First-principles data

Within LDA, Ir substituting for Ge in GeS2 [I-42d] (1 in 10) is found to have a theoretical gap between filled and empty levels of 0.000 eV.
A neutral Al vacancy (site 1 of 3) in GaAl5Sb6 [R3] (48-atom cell) was studied in HSE06, where its theoretical gap between filled and empty levels equals 0.000 eV.
Within r²SCAN+D3(BJ), an As dopant on a S site (AsS) (5-fold site) in Na₂GeS₃ [P2₁/c, #14] (1 of 12 replaced) is found to have a theoretical gap between filled and empty levels of 0.732 eV.
Within PBEsol, a neutral As vacancy (VAs) (next to 3 Ga and 1 In) in In₃Ga₄As₂Sb₅ [P1, #1] (28 atoms/cell) is found to have a theoretical gap between filled and empty levels of 0.000 eV.